Simulation summary

Calculations on PdAu2Zn (space group I-4m2) (fixed NiAu2Zn cell) with HSE yield a near-Fermi-level density of states (DOS, window half-width ≈ 0.2 eV) of 0.195 states/eV per atom and an avg. Fermi velocity vF of 13.59 10⁵ m/s. With HSE, we obtain for V4Ni (space group C2/m) (+1.5% equibiaxial strain in (001)) a near-Fermi-level density of states (DOS, window half-width ≈ 0.2 eV) of 0.627 states/eV per atom, an energy difference ΔE with respect to the unstrained lattice of 5.196 meV atom⁻¹ and a mean biaxial stress (tension positive) of 4.806 GPa. With DFT-LDA, we obtain for TiPdAl (space group P-62m) a near-Fermi-level density of states (DOS, window half-width ≈ 0.2 eV) of 0.754 states/eV per atom. With r2SCAN+SOC, we obtain for Rh2CdAu3Zn6 (space group I4mm) a formation energy of -0.28 eV/atom. With DFT-LDA, we obtain for Cd6Ga2N (space group Fm-3m) a formation energy of 0.22 eV/atom. With GGA-PBEsol, we obtain for NiCu2 (space group I4/mmm) (fixed PdCu2 cell) an in-plane ρ0 × λ (⊥ c) of 9.593 10⁻¹⁶ Ω m² and a ρλ along the c-axis of 9.354 10⁻¹⁶ Ω m². Calculations on Hf2Sn (space group I4/mmm) with N12 yield a calculated band gap Eg of 0.00 eV. With r²SCAN, we obtain for Zn6Ta3VO16 (space group Cm) a cell volume per atom of 11.9 Å³/atom. With r2SCAN+D3(BJ), we obtain for La2YF3At6 (space group Cm) an avg. distance from La to its 3 NNs of 2.514 angstrom and an avg. distance from Y to its 3 NNs of 2.338 angstrom. Calculations on CsRbNa2Se2 (space group P4mm) with PET-MAD-S 1.6 (machine-learned potential) yield a bulk modulus B of 20 GPa. Experimentally, unstrained MgAl2O4 (Fd-3m) has an electronic permittivity of 3 (from n squared). Experimentally, unstrained MgAl2O4 (cubic spinel, Fd-3m) has a refractive index of 1.72 (ceramic). Calculations on calcium titanate-type MgAl2O4 (-0.5% [001] uniaxial strain) with GGA-PBEsol yield a lowest optical phonon frequency at Γ (imaginary shown as negative) of 111.1 1/cm, an ε∞ (isotropic average) of 3.328 and a directionally averaged long-wavelength refractive index of 1.824. With GGA-PBEsol, we obtain for orthorhombic perovskite BiInO3 (space group Pna2_1) (-1.2% equibiaxial strain in (001)) an energy difference ΔE with respect to the unstrained lattice of 2.265 meV atom⁻¹ and a mean biaxial stress (tension positive) of -2.126 GPa.